First-principles data

Within GGA-PBEsol, TaMoTiC3 (C2/c) is found to have a theoretical band gap of 0.0 eV.
HfSSe (P6_3mc) was studied in TASK, where its theoretical band gap equals 1.7 eV.